amorphous InGaZnO4 of low density (4.75 g/cm³), Ga atom (bonded to 4 O; 3.94 Å from the defect) at an O vacancy holding two H (charge +2; as one H on metal and a hydroxyl; the missing O was bonded to 2 In, 1 Ga and 1 Zn; nearest metals Zn at 2.0 Å, Ga at 2.1 Å, In at 2.6 Å, In at 2.7 Å and Ga at 3.3 Å) by r²SCAN (remark: such values missed their lab check; a learned potential made the glass) => ⁷¹Ga NMR quadrupolar coupling parameter C_Q 10.3 MHz, electric field gradient asymmetry parameter 0.63
In-Ga-Zn oxide (amorphous, 1:4:1 metal atomic ratio), Ga atom (bonded to 4 O; 3.62 Å from the defect) at interstitial H (charge +1; as a hydroxyl; nearest metals Ga at 2.5 Å, Zn at 2.5 Å, In at 3.0 Å, Ga at 3.4 Å and In at 3.4 Å) by r²SCAN (remark: such values missed their lab check; a learned potential made the glass) => ⁷¹Ga NMR quadrupolar coupling parameter C_Q -5.7 MHz, electric field gradient asymmetry parameter 0.24